DFT results

C₂IrW₃ [P-6m2]
functional: r2SCAN
formation energy: -0.17 eV per atom

Br₄CaCl₆Cs₄Mg₂ [Cmce]
functional: r2SCAN
formation energy: -2.21 eV per atom

InPTeZn [R3m]
functional: r²SCANh
formation energy: -0.50 eV per atom

NiTe₃Ti [R-3]
functional: r2SCAN
formation energy: -0.49 eV per atom

Mo₃Re₄W [Pmm2]
functional: r2SCAN
formation energy: 0.03 eV per atom

zirconium nitride [R-3m]
functional: r2SCAN
formation energy: -1.92 eV per atom
measured: ZrN (rock-salt, Fm-3m): formation enthalpy = -88 kcal/mol, or -1.91 eV/atom (298 K)

Bi₅Li₃NiSr [P4/nmm]
functional: r²SCAN+rVV10
formation energy: -0.33 eV per atom

PbC₂N₂H₇I₂Br [P1]
functional: optB86b-vdW
formation energy: -0.37 eV per atom